Simulation summary

PET-OMat-S (machine-learned potential) gives rhombohedral ZnSiCl6 (space group R-3) a formation enthalpy of -1.10 eV per atom.
LDA predicts that orthorhombic Ba4SnPbO8 (space group Cmmm) (remark: doubtful: it includes the strain energy of another functional's geometry) has a ΔH_mix relative to Ba2PbO4 (I4/mmm) and Ba2SnO4 (I4/mmm) of 0.750 meV/atom.